First-principles data

r2SCAN+rVV10 predicts that a surface W atom (bonded to 10 W, and to Cl of the adsorbate; level with the adsorbate-free surface's top heavy atom; one of 2 alike) beside intact adsorbed ZrCl4 on bare W(110) surface (θ = 0.88 nm⁻²) (remark: partly dissociated, with a bond stretched by over 18%) has a shortest bond length W-W of 2.68 Å, a longest bond length W-W of 3.19 Å and a bond length W-Cl (to the adsorbate) of 2.57 Å.